Computed values

Task: estimate the DFT-PBEsol result for a (10$\bar{1}$0) slab of vanadium tantalum carbide VTaC$_{2}$ [R$\bar{3}$m] (4.4 Å film).
Answer: work function Φ 4.12 eV